With PBE0, we obtain for triclinic Sr7Mg16NiO24 (P1) (remark: the magnetic order is undecided) a net magnetic moment μ of 0.04 μB per atom.
Measurements on PuPt (Cmcm) find a saturation moment per atom of 0.1 μB (CrB type, approximate, magnetization). With r²SCAN, we obtain for PuPt (Cmcm) (remark: the magnetic order is undecided) a net magnetic moment μ of 0.00 μB per atom.
With r²SCAN+rVV10, we obtain for rhombohedral lithium hexafluoroniobate (R-3) a net magnetic moment μ of 0.00 μB per atom.
With r²SCAN, we obtain for monoclinic RbCuTe3 (P2_1/c) a net magnetic moment μ of 0.00 μB per atom.
Calculations on BiHg8Cd7O16 (C2/m) with HSE yield a net magnetic moment μ of 0.00 μB per atom.
With r²SCAN+rVV10, we obtain for orthorhombic sodium tetrafluoroborate a net magnetic moment μ of 0.00 μB per atom.
With HSE, we obtain for cubic ordered ZnTe0.125Se0.875 (F-43m) a net magnetic moment μ of 0.00 μB per atom.
Calculations on monoclinic Pd6Ag3Ge (P2_1/m) with r²SCAN yield a net magnetic moment μ of 0.00 μB per atom.
With r²SCAN, we obtain for Fe6PbGe (P4/mmm) a net magnetic moment μ of 2.01 μB per atom.
Calculations on orthorhombic CoRu5Al6 (Cmmm) with r²SCAN yield a net magnetic moment μ of 0.00 μB per atom.
With r²SCAN, we obtain for hexagonal TlZnF3 a net magnetic moment μ of 0.00 μB per atom.
With r²SCAN, we obtain for Li24AgNb7O32 (R3m) a net magnetic moment μ of 0.00 μB per atom.
Measurements on YFe2 (phase not stated) find a saturation moment per atom of 1 μB (crystalline compound, not amorphous). Calculations on hexagonal YFe2 (P6_3/mmc) with r²SCAN yield a net magnetic moment μ of 1.29 μB per atom.
Calculations on tetragonal LaRuSi3 (I4mm) with r²SCAN+rVV10 yield a net magnetic moment μ of 0.00 μB per atom.
Calculations on cubic CaMn7O12 with r²SCAN yield a net magnetic moment μ of 1.35 μB per atom.
Calculations on monoclinic Cd3Ga2Te6 (C2) with r²SCAN+rVV10 yield a net magnetic moment μ of 0.00 μB per atom.